Simulation summary

r2SCAN run on regular Si-Si bond with added H and OH near the interface of SiO2 on Si(001), a-SiO2 side of interface 2, d = 0.2 Å (remark: one site in one model; a lower structure may be missing; its depth differs with its charge; not checked against measurements) finished: E_pass with H2 and O2 molecules, E_F at midgap of Si, negative means exothermic = -2.89 eV, passivation reaction energy (negative if exothermic) from H2O (Fermi level at mid-gap of Si) = -0.41 eV
RPBE on r2SCAN geometries run on zirconium disilicide (ZrSi2) (space group #63), Li diffusing by the vacancy mechanism, substitutional on the Si site, bound to V_Si, lattice parameters c < a < b, chemical-potential bounds set by elemental phases or spontaneous vacancies, no competing compounds (remark: the same calculation in r2SCAN missed its lab check; diffusion in real samples may be far faster) finished: activation energy of diffusion with equilibrium vacancies, Zr-rich = 1.27 eV, activation energy of diffusion with equilibrium vacancies, Si-rich = 2.10 eV